Calculated properties

Task: estimate the r²SCAN result for CaIrGa<sub>6</sub> (P4/mmm).
Answer: volume 19 Å³ per atom

Task: estimate the GGA-PBEsol result for Y2Cu2Ga (Immm).
Answer: volume 19 Å³ per atom